Calculated properties

Crystal & Space group & Case & Functional & Result & observed \\
\hline
IrO$_{2}$ & P4$_{2}$/mnm & (001)-plane biaxial strain: +2.4% & DFT-PBEsol & electrical resistivity at 300 K 9.5 μΩ-cm & unstrained IrO2 (rutile, P42/mnm): resistivity 35 μΩ cm (bulk) \\
InGa$_{2}$PAs$_{2}$ & I-4m2 & - & DFT (LDA) & harmonic mean of the directional hole effective masses 0.063 m0 & - \\